Calculated properties

At the r²SCAN with half a core hole level, an O atom (of a hydroxyl; neighbours Ga at 2.04 Å (which has 5 O), Zn at 2.16 Å (5 O), In at 2.18 Å (6 O); H at 1.001 Å; 1.0 Å from the defect) at interstitial H (charge +1; as a hydroxyl; nearest metals Zn at 2.3 Å, Ga at 2.4 Å, Zn at 2.4 Å, In at 2.6 Å and Zn at 2.7 Å) in a-InGaZnO₄ model prepared by cooling at 3 K/ps (remark: such values missed their lab check; a learned potential made the glass) shows an O K-edge absorption onset shift relative to the same atom without the defect of 1.74 eV and an O K-edge XAS centroid shift vs. the same atom in the defect-free structure of 1.48 eV.
According to r²SCAN with a full core hole, an O atom (of a hydroxyl; neighbours In at 2.09 Å (which has 5 O), In at 2.14 Å (6 O), In at 2.55 Å (6 O); H at 0.992 Å; 0.99 Å from the defect) at interstitial H (charge +1; as a hydroxyl; nearest metals In at 2.5 Å, In at 2.5 Å, In at 2.8 Å, In at 3.0 Å and In at 3.1 Å) in amorphous indium-gallium oxide (2:1 In:Ga) (remark: such values missed their lab check; a learned potential made the glass) has an O K-edge absorption onset shift relative to the same atom without the defect of 2.08 eV and an O K-edge XAS centroid shift vs. the same atom in the defect-free structure of 0.99 eV.
At the LAK with a full core hole on r²SCAN geometries level, an O atom (neighbours In at 2.08 Å (which has 5 O), In at 2.09 Å (5 O), Zn at 2.18 Å (5 O), In at 2.38 Å (5 O); 1.88 Å from the defect) at an O vacancy (charge +2; the missing O was bonded to 2 In and 1 Zn; nearest metals Zn at 2.3 Å, In at 2.3 Å, In at 2.5 Å, Zn at 3.0 Å and Zn at 3.1 Å) in amorphous indium-zinc oxide (5:1 In:Zn) (remark: such values missed their lab check; a learned potential made the glass) shows an O K-edge absorption onset shift relative to the same atom without the defect of 0.42 eV and an O K-edge XAS centroid shift vs. the same atom in the defect-free structure of -0.19 eV.